ordered InSe$_{0.5}$S$_{0.5}$ (space group R3m, no. 160), -1.5% uniaxial strain along [0001] by PBE+D3(BJ) → volume 27 Å³ per atom